{"compound": "Ta–O hydrolysis (cluster: TaO(OH)2-OTaO(OH)2, model for: Ta2O5, reagent and solvent: water)", "system": "model with 3 extra explicit waters, bond hydrolysis in pure water", "method": "LC-ωPBE-D3(BJ)/SMD//B3LYP-D4", "remark": "this method missed its lab check; the metal has fewer neighbors than in many solids, so may react far more easily than its film; the metal may hold too few waters; ωB97M-V's barriers on metals are below measured ones; forms with a further bridge, which can be much lower, were left out", "activation free energy at 25 °C (largest rise from the reactants or any earlier minimum) [kJ mol⁻¹]": 62.9, "per-bond log10 TST rate (rate in s⁻¹) in water alone at T = 25 °C": 1.8}
{"compound": "Si–O hydrolysis (cluster: Si(OH)3-OSi(OH)3, model for: SiO2, reagent and solvent: water)", "system": "no further explicit waters, etchant at 1 mol/L, associative path", "method": "DLPNO-CCSD(T)/CBS//B3LYP-D4 plus ωB97M-V/SMD solvation", "remark": "this method missed its lab check", "activation free energy at 25 °C (largest rise from the reactants or any earlier minimum) [kJ mol⁻¹]": 143.8, "per-bond log10 TST rate (rate in s⁻¹) in water alone at T = 25 °C": -12.4}
{"compound": "the aqueous cleavage of the Si-O bond of Si(OH)3-OSiH3 (a cluster model of SiO2) by HF with H3O⁺", "system": "3 further explicit waters, etchant at 1 mol/L, its parts already together, associative path", "method": "PBE0-D3(BJ)/SMD//B3LYP-D4", "remark": "this method missed its lab check", "activation free energy at 25 °C (largest rise from the reactants or any earlier minimum) [kJ mol⁻¹]": 65.8, "log10 of the Eyring rate constant per bond (s⁻¹) at 25 °C and 1 M preassociated etchant": 1.3}
{"compound": "Ge–Sn hydrolysis (cluster: GeH2(OH)-SnH3, model for: GeSn, reagent and solvent: water)", "system": "alt. to lowest path found, direct mechanism with no adduct intermediate, pure H₂O, 3 additional explicit H₂O", "method": "LC-ωPBE-D3(BJ)/SMD//B3LYP-D4", "remark": "this method missed its lab check", "activation free energy at 25 °C (largest rise from the reactants or any earlier minimum) [kJ mol⁻¹]": 131.0}
{"compound": "reaction in which OH⁻ cleaves the B–F bond of [B(OH)F2-F]⁻ dissolved in water", "system": "3 added explicit waters, c(etchant) = 1 mol/L, direct no-adduct path instead of the lowest path located", "method": "PBE0-D3(BJ)/SMD//B3LYP-D4", "remark": "this method missed its lab check; continuum solvation is poor at so high a charge", "activation free energy at 25 °C (largest rise from the reactants or any earlier minimum) [kJ mol⁻¹]": 133.1}
{"compound": "the aqueous oxidation of the Si-Ge bond of SiH(GeH3)F-GeH3 (a cluster model of SiGe) by peracetic acid", "system": "3 further explicit waters, etchant at 1 mol/L, multistep oxidation", "method": "ωB97M-V/SMD//B3LYP-D4", "remark": "this method missed its lab check; ωB97M-V's barriers for Ge and SiGe are far above those from measured etch rates", "activation free energy at 25 °C (largest rise from the reactants or any earlier minimum) [kJ mol⁻¹]": 77.0, "common logarithm of the transition-state theory (TST) rate per bond per second in 1 molar etchant at 25 °C": -0.7, "log_10 of the second-order transition-state theory rate constant per bond in M⁻¹ s⁻¹ (25 °C, dilute limit)": -0.7}
{"compound": "Si-Si cleavage by OH⁻(aq) in silicon modeled as the SiH3-SiH3 cluster", "system": "3 added explicit waters, c(etchant) = 1 mol/L, along the associative path", "method": "r2SCAN-D4/SMD//B3LYP-D4", "remark": "this method missed its lab check", "activation free energy at 25 °C (largest rise from the reactants or any earlier minimum) [kJ mol⁻¹]": 49.5, "common logarithm of the transition-state theory (TST) rate per bond per second in 1 molar etchant at 25 °C": 4.1}
{"compound": "oxidation of the Si-Si bond in the silicon cluster model Si(SiH3)2(OH)-SiH3 by H2O2 in aqueous solution", "system": "1 further explicit water, etchant at 1 mol/L, multistep oxidation", "method": "LC-ωPBE-D3(BJ)/SMD//B3LYP-D4", "remark": "this method missed its lab check", "activation free energy at 25 °C (largest rise from the reactants or any earlier minimum) [kJ mol⁻¹]": 142.6, "common logarithm of the transition-state theory (TST) rate per bond per second in 1 molar etchant at 25 °C": -12.2}
{"compound": "the aqueous oxidation of the Si-Si bond of Si(SiH3)2(OH)-SiH3 (a cluster model of silicon) by HO2⁻", "system": "1 further explicit water, etchant at 1 mol/L, an alternative to the lowest path found, multistep oxidation", "method": "DLPNO-CCSD(T)/CBS//B3LYP-D4 plus ωB97M-V/SMD solvation", "remark": "this method missed its lab check; the vibrations don't confirm a saddle; with so few waters the separated reactants lie too high, so the etchant seems too reactive", "activation free energy at 25 °C (largest rise from the reactants or any earlier minimum) [kJ mol⁻¹]": 43.9}
{"compound": "the aqueous cleavage of the Si-N bond of Si(NH2)(OH)2-N(SiH3)2 (a cluster model of silicon nitride) by acid hydrolysis with H3O⁺", "system": "3 further explicit waters, etchant at 1 mol/L, associative path", "method": "ωB97M-V/SMD//B3LYP-D4", "remark": "this method missed its lab check; ωB97M-V's Si-N barriers are far below those from measured etch rates", "activation free energy at 25 °C (largest rise from the reactants or any earlier minimum) [kJ mol⁻¹]": 36.1, "common logarithm of the transition-state theory (TST) rate per bond per second in 1 molar etchant at 25 °C": 6.5, "log_10 of the second-order transition-state theory rate constant per bond in M⁻¹ s⁻¹ (25 °C, dilute limit)": 7.5}
{"compound": "H3PO4-promoted Si–N hydrolysis of the silicon nitride model cluster Si(NHSiH3)(NH2)2-NHSiH3 in water", "system": "3 added explicit waters, c(etchant) = 1 mol/L, along the associative path", "method": "r2SCAN-D4/SMD//B3LYP-D4", "remark": "this method missed its lab check; probably overstates the barrier, as another protonated group would leave first; ωB97M-V's Si-N barriers are far below those from measured etch rates", "activation free energy at 25 °C (largest rise from the reactants or any earlier minimum) [kJ mol⁻¹]": 34.3, "common logarithm of the transition-state theory (TST) rate per bond per second in 1 molar etchant at 25 °C": 6.8}
{"compound": "the aqueous oxidation of the Si-H bond of SiH(SiH3)2-H (a cluster model of silicon) by ClO⁻", "system": "3 further explicit waters, etchant at 1 mol/L, multistep oxidation", "method": "ωB97M-V/C-PCM//B3LYP-D4", "remark": "this method missed its lab check", "activation free energy at 25 °C (largest rise from the reactants or any earlier minimum) [kJ mol⁻¹]": 93.4, "common logarithm of the transition-state theory (TST) rate per bond per second in 1 molar etchant at 25 °C": -3.6}
{"compound": "reaction of the OH⁻ anion with Sn(OH)3–OSn(OH)3 (model compound for SnO2) that cleaves the Sn–O linkage in water", "system": "3 more waters included explicitly, 1 mol dm⁻³ etchant, proceeds by hydrolysis", "method": "r2SCAN-D4/SMD//B3LYP-D4", "remark": "this method missed its lab check; the metal has fewer neighbors than in many solids, so may react far more easily than its film; the metal may hold too few waters; ωB97M-V's barriers on metals are below measured ones; forms with a further bridge, which can be much lower, were left out", "activation free energy at 25 °C (largest rise from the reactants or any earlier minimum) [kJ mol⁻¹]": 40.8, "common logarithm of the transition-state theory (TST) rate per bond per second in 1 molar etchant at 25 °C": 5.7}
{"compound": "B–O bond breaking by OH⁻(aq) in the B(OH)F-OSi(OH)3 cluster model of borosilicate glass", "system": "microsolvated by 3 extra waters, 1 mol/L etchant, associative route, not the most favorable path found", "method": "r2SCAN-D4/SMD//B3LYP-D4", "remark": "this method missed its lab check", "activation free energy at 25 °C (largest rise from the reactants or any earlier minimum) [kJ mol⁻¹]": 68.3}
{"compound": "the aqueous cleavage of the Si-Si bond of SiH3-SiH3 (a cluster model of silicon) by H2F3⁻", "system": "3 further explicit waters, etchant at 1 mol/L, associative path", "method": "r2SCAN-D4/SMD//B3LYP-D4", "remark": "this method missed its lab check", "activation free energy at 25 °C (largest rise from the reactants or any earlier minimum) [kJ mol⁻¹]": 86.3, "common logarithm of the transition-state theory (TST) rate per bond per second in 1 molar etchant at 25 °C": -2.3}
{"compound": "aqueous-phase reaction of OH⁻ and N(CH3)4⁺ with the silicon cluster model Si(SiH3)(OH)2-SiH3 that breaks the Si–Si bond", "system": "associative route in 1 M pre-associated etchant with 3 extra explicit solvent waters", "method": "LC-ωPBE-D3(BJ)/SMD//B3LYP-D4", "remark": "this method missed its lab check", "activation free energy at 25 °C (largest rise from the reactants or any earlier minimum) [kJ mol⁻¹]": 56.8, "log10 of the Eyring rate constant per bond (s⁻¹) at 25 °C and 1 M preassociated etchant": 2.8}
{"compound": "the aqueous cleavage of the Si-C bond of Si(OH)3-CH=CH2 (a cluster model of a low-k film, as made or after a plasma) by water", "system": "3 further explicit waters, in pure water, an alternative to the lowest path found, direct path with no adduct", "method": "PBE0-D3(BJ)/SMD//B3LYP-D4", "remark": "this method missed its lab check", "activation free energy at 25 °C (largest rise from the reactants or any earlier minimum) [kJ mol⁻¹]": 157.3}
{"compound": "H2O2-mediated oxidation of the silicon model compound Si(SiH3)(OH)2–H at the Si–H bond in aqueous solution", "system": "3 addl. explicit H2O, 1 M etchant, alt. path (not lowest found), stepwise oxidation", "method": "ωB97M-V/C-PCM//B3LYP-D4", "remark": "this method missed its lab check; probably too high, as this functional overestimates saddles with a long O-O bond", "activation free energy at 25 °C (largest rise from the reactants or any earlier minimum) [kJ mol⁻¹]": 125.9}
{"compound": "Si–H bond scission by OH⁻(aq) in the SiGe model cluster Si(GeH3)2(SiH3)–H", "system": "3 added explicit waters, c(etchant) = 1 mol/L, along the associative path", "method": "ωB97M-V/C-PCM//B3LYP-D4", "remark": "this method missed its lab check", "activation free energy at 25 °C (largest rise from the reactants or any earlier minimum) [kJ mol⁻¹]": 71.6, "common logarithm of the transition-state theory (TST) rate per bond per second in 1 molar etchant at 25 °C": 0.2}
{"compound": "splitting of the silicon model compound SiH2(OH)-Si(OH)3 at the Si-Si bond by the HF2⁻ anion in water", "system": "microsolvated by 3 extra waters, 1 mol/L etchant, associative route, not the most favorable path found", "method": "ωB97M-V/SMD//B3LYP-D4", "remark": "this method missed its lab check", "activation free energy at 25 °C (largest rise from the reactants or any earlier minimum) [kJ mol⁻¹]": 76.4}
{"compound": "cleavage of the Si–O bond by HCl in water for the Si(OH)3-OSiH3 cluster model of SiO2", "system": "associative route in 1 M pre-associated etchant with 3 extra explicit solvent waters", "method": "DLPNO-CCSD(T)/CBS//B3LYP-D4 plus ωB97M-V/SMD solvation", "remark": "this method missed its lab check", "activation free energy at 25 °C (largest rise from the reactants or any earlier minimum) [kJ mol⁻¹]": 86.9, "log10 of the Eyring rate constant per bond (s⁻¹) at 25 °C and 1 M preassociated etchant": -2.4}
{"compound": "breaking of the Si-O bond of Si(OH)3-OH by acid hydrolysis with H3O⁺ as the aqueous etchant", "system": "3 added explicit waters, c(etchant) = 1 mol/L, along the associative path", "method": "PBE0-D3(BJ)/SMD//B3LYP-D4", "remark": "this method missed its lab check; probably too high, as the hydronium must stay beside the bond", "activation free energy at 25 °C (largest rise from the reactants or any earlier minimum) [kJ mol⁻¹]": 68.3, "common logarithm of the transition-state theory (TST) rate per bond per second in 1 molar etchant at 25 °C": 0.8}
{"compound": "Si–O bond cleavage in the low-k organosilicate cluster model Si(CH3)3–OSiH3 by HF2⁻ with NH4⁺ in aqueous solution", "system": "3 extra explicit H2O, [preassociated etchant] = 1 M, direct route, no adduct", "method": "ωB97M-V/C-PCM//B3LYP-D4", "remark": "this method missed its lab check", "activation free energy at 25 °C (largest rise from the reactants or any earlier minimum) [kJ mol⁻¹]": 87.7, "log10 of the Eyring rate constant per bond (s⁻¹) at 25 °C and 1 M preassociated etchant": -2.6}
{"compound": "the aqueous oxidation of the Si-H bond of Si(SiH3)(PH2)(OH)-H (a cluster model of silicon with phosphorus) by H2O2", "system": "3 further explicit waters, etchant at 1 mol/L, an alternative to the lowest path found, multistep oxidation", "method": "LC-ωPBE-D3(BJ)/SMD//B3LYP-D4", "remark": "this method missed its lab check", "activation free energy at 25 °C (largest rise from the reactants or any earlier minimum) [kJ mol⁻¹]": 149.6}
{"compound": "the aqueous cleavage of the Si-C bond of SiF3-CH3 (a cluster model of a low-k organosilicate) by OH⁻", "system": "4 further explicit waters, etchant at 1 mol/L, associative path", "method": "PBE0-D3(BJ)/SMD//B3LYP-D4", "remark": "this method missed its lab check", "activation free energy at 25 °C (largest rise from the reactants or any earlier minimum) [kJ mol⁻¹]": 134.7, "common logarithm of the transition-state theory (TST) rate per bond per second in 1 molar etchant at 25 °C": -10.8}
{"compound": "Si-N cleavage reaction in silicon nitride wet etching by aqueous H2PO4⁻ (model cluster Si(NH2)3-NH2)", "system": "associative pathway, second alternative to the lowest one located, 3 additional explicit waters, etchant concentration 1 mol/L", "method": "PBE0-D3(BJ)/SMD//B3LYP-D4", "remark": "this method missed its lab check; ωB97M-V's Si-N barriers are far below those from measured etch rates", "activation free energy at 25 °C (largest rise from the reactants or any earlier minimum) [kJ mol⁻¹]": 32.7}
{"compound": "aqueous cleavage of the Ti-N bond of Ti(OOH)(OH)2-NHTi(OH)3 (a cluster model of titanium nitride in peroxide) by HF with H3O⁺", "system": "alternative to the lowest reaction path found, bond from metal to entering group formed first, 3 extra explicit waters, c(etchant) = 1 mol/L, etchant fragments already together", "method": "ωB97M-V/SMD//B3LYP-D4", "remark": "this method missed its lab check; rough, as a constrained structure stands in for a saddle; the metal has fewer neighbors than in many solids, so may react far more easily than its film; the metal may hold too few waters; ωB97M-V's barriers on metals are below measured ones; forms with a further bridge, which can be much lower, were left out", "activation free energy at 25 °C (largest rise from the reactants or any earlier minimum) [kJ mol⁻¹]": 28.4}
{"compound": "Si-Ge cleavage by aqueous HF/HCl in a Si(GeH3)(OH)2-GeH3 cluster representing SiGe", "system": "explicit solvation by 3 extra waters, 1 molar etchant in preassociated form, associative channel, distinct from the lowest channel identified", "method": "LC-ωPBE-D3(BJ)/SMD//B3LYP-D4", "remark": "this method missed its lab check; ωB97M-V's barriers for Ge and SiGe are far above those from measured etch rates", "activation free energy at 25 °C (largest rise from the reactants or any earlier minimum) [kJ mol⁻¹]": 102.5}
{"compound": "aqueous cleavage of the Si-O bond of Si(OH)3-OPO(OH)2 (a cluster model of phosphosilicate glass) by F⁻", "system": "3 added explicit waters, c(etchant) = 1 mol/L, along the associative path", "method": "ωB97M-V/SMD//B3LYP-D4", "remark": "this method missed its lab check", "activation free energy at 25 °C (largest rise from the reactants or any earlier minimum) [kJ mol⁻¹]": 28.4, "common logarithm of the transition-state theory (TST) rate per bond per second in 1 molar etchant at 25 °C": 7.8}
{"compound": "aqueous cleavage of the Si-N bond of Si(NH2)3-NHSiH3 (a cluster model of silicon nitride) by water (helped by NH4⁺)", "system": "3 added explicit waters, c(etchant) = 1 mol/L, along the associative path", "method": "ωB97M-V/C-PCM//B3LYP-D4", "remark": "this method missed its lab check; probably overstates the barrier, as another protonated group would leave first; ωB97M-V's Si-N barriers are far below those from measured etch rates", "activation free energy at 25 °C (largest rise from the reactants or any earlier minimum) [kJ mol⁻¹]": 56.2, "common logarithm of the transition-state theory (TST) rate per bond per second in 1 molar etchant at 25 °C": 3.0}
{"compound": "the aqueous cleavage of the Si-Si bond of Si(SiH3)F2-SiH3 (a cluster model of silicon) by water (helped by H3PO4)", "system": "3 further explicit waters, etchant at 1 mol/L, associative path", "method": "r2SCAN-D4/SMD//B3LYP-D4", "remark": "this method missed its lab check", "activation free energy at 25 °C (largest rise from the reactants or any earlier minimum) [kJ mol⁻¹]": 80.8, "common logarithm of the transition-state theory (TST) rate per bond per second in 1 molar etchant at 25 °C": -1.4}
{"compound": "reaction of the OH⁻ anion with In(OH)2(H2O)–AsH2 (model compound for InAs) that cleaves the In–As linkage in water", "system": "3 further explicit waters, etchant at 1 mol/L, an alternative to the lowest path found, hydrolysis", "method": "PBE0-D3(BJ)/SMD//B3LYP-D4", "remark": "this method missed its lab check; the metal has fewer neighbors than in many solids, so may react far more easily than its film; the metal may hold too few waters; ωB97M-V's barriers on metals are below measured ones", "activation free energy at 25 °C (largest rise from the reactants or any earlier minimum) [kJ mol⁻¹]": 111.1}